First-principles data

DFT-HSE06 run on Ge3 P4 [P-43m], temperature: 300 finished: c-axis κl at T = 300 K obtained by solving the BTE at the HSE06 level = 24.67 W m-1 K-1
DFT-HSE06 run on Ge1 O5 Sn1 Sr1 [C2/c], temperature: 300 finished: c-axis κl at T = 300 K obtained by solving the BTE at the HSE06 level = 3.60 W m-1 K-1
DFT-HSE06 run on Lu2 O6 U1 [Immm], temperature: 300 finished: c-axis κl at T = 300 K obtained by solving the BTE at the HSE06 level = 6.51 W m-1 K-1
DFT-HSE06 run on B6 P1 [R-3m], temperature: 300, grain: 100 finished: c-axis κl at T = 300 K obtained by solving the BTE at the HSE06 level = 206.14 W m-1 K-1 [experiment: thermal conductivity 0.38 W/(cm K), or 38 W/(m K) (rhombohedral)]
DFT-HSE06 run on defect chalcopyrite ZnAl2Te4, temperature: 300 finished: c-axis κl at T = 300 K obtained by solving the BTE at the HSE06 level = 6.34 W m-1 K-1
DFT-HSE06 run on LiScO2 [I41/amd], temperature: 300 finished: c-axis κl at T = 300 K obtained by solving the BTE at the HSE06 level = 5.95 W m-1 K-1
HSE06+D3 run on Pt2 S3 Tl1 [P-3m1], temperature: 300 finished: c-axis κl at T = 300 K obtained by solving the BTE at the HSE06 level = 0.98 W m-1 K-1
HSE06+D3 run on Bi2 Pb1 Te4 [R-3m], temperature: 300 finished: c-axis κl at T = 300 K obtained by solving the BTE at the HSE06 level = 1.44 W m-1 K-1
HSE06+D3 run on 1T-HfSe2, temperature: 300 finished: c-axis κl at T = 300 K obtained by solving the BTE at the HSE06 level = 3.20 W m-1 K-1
DFT-HSE06 run on Hg2Ge2AsP3 [C2], temperature: 300 finished: c-axis κl at T = 300 K obtained by solving the BTE at the HSE06 level = 2.64 W m-1 K-1
DFT-HSE06 run on Mg4 N4 Ti1 [Cmcm], temperature: 300 finished: c-axis κl at T = 300 K obtained by solving the BTE at the HSE06 level = 14.89 W m-1 K-1, relative increase in HSE06 κph at T = 300 K with all elements monoisotopic = 1.61 %
DFT-HSE06 run on orthorhombic LaGaO3 [Pnma], temperature: 300 finished: c-axis κl at T = 300 K obtained by solving the BTE at the HSE06 level = 5.65 W m-1 K-1
DFT-HSE06 run on Mg2 S3 Zn1 [Cmc21], temperature: 300, grain: 20 finished: c-axis κl at T = 300 K obtained by solving the BTE at the HSE06 level = 15.79 W m-1 K-1
DFT-HSE06 run on HgGa4P4Se [R3m], temperature: 300 finished: c-axis κl at T = 300 K obtained by solving the BTE at the HSE06 level = 1.54 W m-1 K-1
DFT-HSE06 run on Al1 As1 Mg2 N4 [Pmn21], temperature: 300 finished: c-axis κl at T = 300 K obtained by solving the BTE at the HSE06 level = 74.18 W m-1 K-1
DFT-HSE06 run on chalcopyrite AgGaSe2, temperature: 300 finished: c-axis κl at T = 300 K obtained by solving the BTE at the HSE06 level = 1.17 W m-1 K-1 [experiment: thermal conductivity 1 W/(m K) (single crystal, along c)]
HSE06+D3 run on tetradymite-type Sb2Te2Se, temperature: 300 finished: c-axis κl at T = 300 K obtained by solving the BTE at the HSE06 level = 0.70 W m-1 K-1
DFT-HSE06 run on TaBO4 [I41/amd], temperature: 300 finished: c-axis κl at T = 300 K obtained by solving the BTE at the HSE06 level = 55.93 W m-1 K-1
DFT-HSE06 run on ordered Cd0.2Zn0.8Te [I-4], temperature: 300 finished: c-axis κl at T = 300 K obtained by solving the BTE at the HSE06 level = 8.37 W m-1 K-1
DFT-HSE06 run on Be2 Te3 Zn1 [Cc], temperature: 300 finished: c-axis κl at T = 300 K obtained by solving the BTE at the HSE06 level = 18.47 W m-1 K-1
DFT-HSE06 run on Pb3GeO8 [Immm], temperature: 300 finished: c-axis κl at T = 300 K obtained by solving the BTE at the HSE06 level = 7.55 W m-1 K-1
DFT-HSE06 run on Lu2 O5 Zr1 [Cmcm], temperature: 300 finished: c-axis κl at T = 300 K obtained by solving the BTE at the HSE06 level = 14.19 W m-1 K-1
DFT-HSE06 run on Mg2 O1 Te1 [Pmmn], temperature: 300 finished: c-axis κl at T = 300 K obtained by solving the BTE at the HSE06 level = 2.95 W m-1 K-1
DFT-HSE06 run on ordered Mg0.5Hg0.5Se [Pmn21], temperature: 300 finished: c-axis κl at T = 300 K obtained by solving the BTE at the HSE06 level = 1.66 W m-1 K-1